Simulation summary

Task: estimate the rev-vdW-DF2 result for the reaction SiH3F* → SiH2F* + H* on Si-terminated NiSi2(111).
Answer: Si-H distance in the transition state (breaking bond) 1.83 Å, magnitude of the transition state's imaginary frequency (rigid slab) 300 cm-1, net Bader charge on the adsorbate in the transition state -0.36 e and zero-point correction to the forward barrier -0.08 eV

Task: estimate the rev-vdW-DF2 result for the reaction SiH₃OH* → SiH₂OH* + H* on Ru/Si-terminated CsCl-type RuSi(110) (remark: it probably has a faster way to split).
Answer: Si-H distance in the transition state (breaking bond) 3.27 Å, magnitude of the transition state's imaginary frequency (rigid slab) 471 cm-1, net Bader charge on the adsorbate in the transition state 0.07 e and zero-point correction to the forward barrier -0.07 eV

Task: estimate the rev-vdW-DF2 result for the reaction Si2H6* + Cl* → SiH3SiH2* + HCl* on Si-terminated Mo3Si(110).
Answer: Si-H distance in the transition state (breaking bond) 2.24 Å, H-Cl distance in the transition state (forming bond) 1.47 Å, magnitude of the transition state's imaginary frequency (rigid slab) 231 cm-1, net Bader charge on the adsorbate in the transition state -0.67 e and zero-point correction to the forward barrier -0.10 eV

Task: estimate the rev-vdW-DF2 result for SiH₃Br* → SiH₂Br* + H* on C49 TiSi₂(021) (Si-terminated, a < c < b setting) (remark: the saddle has no imaginary mode on a rigid slab).
Answer: Si-H distance in the transition state (breaking bond) 1.70 Å, net Bader charge on the adsorbate in the transition state -0.39 e and zero-point correction to the forward barrier -0.05 eV

Q: What does rev-vdW-DF2 give for SiH₃Cl* ⟶ SiH₂Cl* + H* at the Si-terminated (011) facet of IrSi (lattice constants b < a < c)?
A: The Si-H distance in the transition state (breaking bond) is 1.58 Å, the magnitude of the transition state's imaginary frequency (rigid slab) is 55 cm-1, the net Bader charge on the adsorbate in the transition state is 0.01 e and the zero-point correction to the forward barrier is -0.02 eV.

Task: estimate the rev-vdW-DF2 result for Si₂H₆* → SiH₃SiH₂* + H* on Mo(110) already carrying 2.9 × 10¹⁴ (CH₃)₃CN/cm² (1.75 nm² cell) (remark: the saddle is mainly another motion than the bond's breaking).
Answer: Si-H distance in the transition state (breaking bond) 1.49 Å, magnitude of the transition state's imaginary frequency (rigid slab) 43 cm-1, net Bader charge on the adsorbate in the transition state -0.04 e and zero-point correction to the forward barrier 0.00 eV

Task: estimate the rev-vdW-DF2 result for loss of one H atom from adsorbed SiH₄ to the surface, forming SiH₃* and H*, on Si-terminated NbSi₂(101̄2).
Answer: Si-H distance in the transition state (breaking bond) 1.98 Å, magnitude of the transition state's imaginary frequency (rigid slab) 500 cm-1, net Bader charge on the adsorbate in the transition state -0.56 e and zero-point correction to the forward barrier -0.06 eV

Q: What does rev-vdW-DF2 give for SiHCH₃* → SiCH₃* + H* on Co/Si-terminated CoSi₂(110)?
A: The Si-H distance in the transition state (breaking bond) is 2.31 Å, the magnitude of the transition state's imaginary frequency (rigid slab) is 342 cm-1, the net Bader charge on the adsorbate in the transition state is 0.26 e and the zero-point correction to the forward barrier is -0.04 eV.

Q: What does rev-vdW-DF2 give for the reaction SiH2Cl* → SiHCl* + H* on Si-terminated ZrSi2(021) (axes c < a < b)?
A: The Si-H distance in the transition state (breaking bond) is 2.10 Å, the magnitude of the transition state's imaginary frequency (rigid slab) is 549 cm-1, the net Bader charge on the adsorbate in the transition state is -0.66 e and the zero-point correction to the forward barrier is -0.10 eV.

Q: What does rev-vdW-DF2 give for the reaction SiH3* → SiH2* + H* on Si-terminated tetragonal MoSi2(112) (remark: the saddle has no imaginary mode on a rigid slab)?
A: The Si-H distance in the transition state (breaking bond) is 1.99 Å, the net Bader charge on the adsorbate in the transition state is -0.44 e and the zero-point correction to the forward barrier is -0.03 eV.

Q: What does rev-vdW-DF2 give for the surface reaction SiH(CH₃)₃_ads → Si(CH₃)₃_ads + H_ads on single-crystal Ru(0001) (remark: it probably has a faster way to split; the saddle is mainly another motion than the bond's breaking)?
A: The Si-H distance in the transition state (breaking bond) is 1.50 Å, the magnitude of the transition state's imaginary frequency (rigid slab) is 147 cm-1, the net Bader charge on the adsorbate in the transition state is -0.02 e and the zero-point correction to the forward barrier is -0.01 eV.

Task: estimate the rev-vdW-DF2 result for H loss from SiHN(C(CH₃)(NCH(CH₃)₂))(CH(CH₃)₂)* to give SiN(C(CH₃)(NCH(CH₃)₂))(CH(CH₃)₂)* + H* on CoSi(100) (Co/Si-terminated).
Answer: Si-H distance in the transition state (breaking bond) 2.40 Å, magnitude of the transition state's imaginary frequency (rigid slab) 226 cm-1, net Bader charge on the adsorbate in the transition state 0.26 e and zero-point correction to the forward barrier -0.03 eV